Within PBEsol, MgCdIn3AlO8 [R3m] is found to have a ΔH_mix relative to Mg2In3AlO8 (R-3m) and Cd2In3AlO8 (R-3m) of 8.757 meV atom⁻¹.